Calculated properties

bare Cu(111) versus methylated amorphous SiO2 (a model of SiOCH), with 2.8 Si-CH3 and 1.4 OH per nm², initial uptake of bis(ethylcyclopentadienyl)ruthenium after the inhibitor hexanethiol (100 Pa; a full layer wherever it stays), precursor at 10 Pa; transition-state theory on r2SCAN+rVV10 (no better than guessing on published processes) (remark: this method missed its lab check on sticking probabilities; first steps on ideal surfaces, not a film's selectivity; one patch of a glass that a learned potential made; the limits are for a further step that takes 1 s or no time; the slab may have a lower form; this approach missed its lab check on selectivity; uptake on Cu(111) is rough; uptake on SiOCH may be too high); lower bound on the base-10 logarithm of the uptake rate on Cu(111) relative to SiOCH at 150 °C: -52.4; upper bound for the uptake rate on Cu(111) relative to that on SiOCH, as log10, at 150 °C: -48.4